formula  space group  case  theory  WF [eV]
MoMn2B4  Immm  (130) facet  r2SCAN  3.96